Simulation summary

W native oxide, modeled as a-WO3 with 4.1 OH/nm², reaction OH* + H2 → H* + H2O, 1.46 nm² supercell by rev-vdW-DF2//r2SCAN+rVV10 (remark: r2SCAN+rVV10 missed its lab check on barriers; from a constrained structure, not a true saddle; one patch of a glass that a learned potential made) → activation barrier (from the adsorbed state) 1.65 eV, transition-state energy (relative to the separated reactants) 1.56 eV
a-SiO2 with a surface OH coverage of 4.1 per nm², reaction [C2H3O2]* + Ru(acac)2(CO)2 → [C2H3O2]Ru(acac)2(CO)* + CO (Ru(acac)2(CO)2 = bis(acetylacetonato)dicarbonylruthenium) at a full inhibitor layer of acetic acid (bound by AcOH + OH* → C2H3O2* + H2O; 3.4 per nm²), 1.45 nm² supercell by optB88-vdW//r2SCAN+rVV10 (remark: not checked against measurements; an unconfirmed saddle; crowded by its periodic images; one patch of a glass that a learned potential made; the slab has a lower form) → activation barrier (from the adsorbed state) 2.42 eV
borosilicate glass with an atomic ratio B:Si = 4:15 (modeled as Si30B8O72), reaction B-O + NH3 → B-NH2 + H-O of one molecule with one B-O bond, 3-bond average, typical sites by r2SCAN on r2SCAN+rVV10 geometries (remark: barely checked against measurements; the glass is a bond-switching model; probably about 0.2 eV too low, to judge by coupled cluster on molecules; at some sites it includes the molecule's move from another atom, where it may react more easily) → activation barrier (from the molecule's lowest state beside the bond) 1.69 eV
a-Si3N4 with 4.3 NH2/nm² and 4.3 NH/nm², reaction N-H* + CoCp2 → N-Co(C5H5)* + CpH (CoCp2 = bis(cyclopentadienyl)cobalt), 1.16 nm² supercell by HSE06-D3(BJ)//r2SCAN+rVV10 (remark: r2SCAN+rVV10 missed its lab check on barriers; a lower path may exist; a spin crossing wasn't calculated; its edge-sharing tetrahedra may be unusually reactive; its electronic state is in doubt; one patch of a glass that a learned potential made; the slab has a lower form) → activation barrier (from the adsorbed state) 1.48 eV, transition-state energy (relative to the separated reactants) 0.69 eV
otherwise H-covered 4H-SiC(000-1), reaction SiCl2(g) + CH3* → CH2(SiHCl2)* (insertion in a surface bond) at a surface C atom, neighbouring C site occupied by H, cell area 0.98 nm² by rev-vdW-DF2//r2SCAN+rVV10 (remark: not checked against measurements) → activation barrier (from the adsorbed state) 1.83 eV, transition-state energy (relative to the separated reactants) 1.51 eV, reverse barrier 2.82 eV, overall barrier (largest rise from any state to a later one) 1.83 eV
bare Pt(111) surface, reaction Mo(MeCp)(CO)2(NO) → C8H6MoNO3* + H* (by C-H scission; Mo(MeCp)(CO)2(NO) = dicarbonyl(methylcyclopentadienyl)(nitrosyl)molybdenum), 1.07 nm² supercell by r2SCAN+rVV10 (remark: this method missed its lab check on barriers; its electronic state is in doubt) → activation barrier (from the adsorbed state) 0.75 eV, transition-state energy (relative to the separated reactants) -2.54 eV
TiN(111) ending in a complete oxygen layer at the would-be nitrogen sites, with every third O atom bonded to H, reaction RuCp2 → C10H9Ru* + H* (by C-H scission; RuCp2 = bis(cyclopentadienyl)ruthenium), 0.93 nm² supercell by rev-vdW-DF2//r2SCAN+rVV10 (remark: r2SCAN+rVV10 missed its lab check on barriers; a structure isn't fully relaxed) → activation barrier (from the adsorbed state) 3.40 eV, transition-state energy (relative to the separated reactants) 2.58 eV
H-covered Si(001)-2×1 with unrebonded SB steps, reaction Si2H6(g) + H* → SiH3* + SiH4(g) (exchange with a surface group; the molecule's Si atom gives one of its own H atoms to the leaving group, and takes the surface's) at a surface Si atom at a step's edge, 4.73 nm² cell by r2SCAN+rVV10 (remark: not checked against measurements) → activation barrier (from the adsorbed state) 1.75 eV, transition-state energy (relative to the separated reactants) 1.46 eV, reverse barrier (from the adsorbed products) 1.79 eV, overall barrier (largest rise from any state to a later one, desorption included) 1.75 eV